| Formula | System | Functional | Remark | Result | experiment |
|---|---|---|---|---|---|
| InAs(110) deposited on CdZnTe2(112) [zincblende (110)] | - | r²SCAN+rVV10 | - | interface separation work (W_sep) 1.04 J m-2; smallest atom-to-atom distance between the two slabs 2.44 Å; interface dipole energy -0.07 eV | - |
| Ni(001) bonded to tetragonal zirconia-structured HfO2(001) | - | r²SCAN+rVV10 with HSE06 band edges | - | n-type Schottky barrier height 1.86 eV | Ni on HfO2: Schottky barrier for electrons = 3.4 eV (ALD film on (100) Si, internal photoemission) |
| R-3m RbTbSe2(10-11) on P21/m TiS3(001) | - | r²SCAN+rVV10 with HSE06 band edges | 4f levels left out | valence band step from TiS3 to RbTbSe2 0.44 eV; conduction band step from TiS3 to RbTbSe2 1.89 eV | - |
| RuB2(001) deposited on AlN(11-20) | - | r²SCAN+rVV10 | this method failed a lab check: work of separation | interface separation energy 1.99 J m-2 | - |
| Cl as an interstitial at the interface of Er3Si5(0001) on Si(111) | 1.3×10¹⁴ per cm² | r2SCAN | another sort of site lies lower; a lone dopant may differ; an idealized interface; this method failed its lab check | energy change on moving from the main interface site to an interstitial site in the bulk of silicon 3.13 eV; energy of an interstitial at the interface relative to the main interface site 0.00 eV; ΔE(X_Si, interface) vs. main interface site 0.06 eV; energy of the interstitial configuration in the interior of the Er3Si5 layer, measured from the primary interface site 0.73 eV; energy at the Si site in bulk Er3Si5 relative to the main interface site -0.06 eV | - |
| LaC2/InGaAs2(001) | - | r2SCAN | - | interfacial energy -0.31 J m-2 | - |
| Pm-3m FeNi3(111) on P6422 TaSi2(0001) | - | r²SCAN+rVV10 | - | interface separation energy 4.75 J m-2; shortest nearest-neighbour distance across the interface 2.28 Å; contact potential difference 1.03 eV | - |
| film of AlInAs2(112) [zincblende (110)] on CdSnP2(110), coincidence cell 2 | - | HSE06 | not checked against measurements | valence band step from CdSnP2 to AlInAs2 0.19 eV; conduction band step from CdSnP2 to AlInAs2 0.40 eV | - |
| Rh2Si/BeTe(001) | - | r²SCAN with HSE06 band edges | this method failed a lab check: a barrier's change between two contacts on one III–V crystal; this method failed a lab check: a barrier's change between two nitrides or other such compounds on Si or Ge | n-type Schottky barrier height 2.14 eV; p-type Schottky barrier height 0.27 eV | - |
| Ti5Si3(10-11) film on Si(001) substrate, Pt on the Ti site at the interface | 0.56×10¹⁴ cm⁻² | r2SCAN | another sort of site lies lower; a nearly equal site gives another shift; an idealized interface; this method failed its lab check | change in n-type Schottky barrier height (doped − undoped) 0.07 eV | - |
| NiSi/GaP(110) | - | r2SCAN | - | interfacial energy 1.41 J m-2 | - |
| monolayer Mo0.75W0.25Te2 stacked on monolayer MgAl2Se4 | - | HSE06 with r²SCAN's spin-orbit shift | - | theoretical band gap E_g of MgAl2Se4 2.101 eV; theoretical band gap E_g of Mo0.75W0.25Te2 1.328 eV | - |
| P63/mmc CuS(0001) on R-3m RbNdO2(0001) | - | r²SCAN+rVV10 | this method failed a lab check: work of separation | interface separation energy 0.61 J m-2 | - |
| FeF2(101) deposited on MgF2(101) | - | r²SCAN+rVV10 | - | interface separation energy 1.72 J m-2; shortest nearest-neighbour distance across the interface 1.99 Å; interface dipole potential 0.07 eV | - |
| largely disordered Ru3Lu on amorphous HfO2 | - | r2SCAN | a learned potential made the glass; this method failed its lab check | eWF 4.006 eV | - |
| P6422 TaSi2(0001) on P-1 Mg2V2O7(001) | - | r²SCAN+rVV10 | this method failed a lab check: work of separation | interface separation energy 1.23 J m-2 | - |